Compound & Case & Functional & Electronic density of states near the Fermi level (within about 0.4 eV) [states/eV per atom] \\
\hline
D022 NbPd$_3$ & substitutional aluminum impurity at the niobium site, 1/9 substitution & HSE06 hybrid DFT & 0.334 \\